Simulation summary

Formula  Space group  Functional  Remark  Lowest plasmon energy (best-conducting or mean polarization) [eV]
tetragonal Fe3Co7 intermetallic  P4/mmm, tetragonal  r2SCAN+rVV10, for the best-conducting or the mean polarisation  above a zero of ε1 at 2.10 eV that is too damped to count  15.70
trigonal Cu2Al3 intermetallic  P-3m1, trigonal  r2SCAN, for the best-conducting or the mean polarisation  above a zero of ε1 at 1.27 eV that is too damped to count  16.37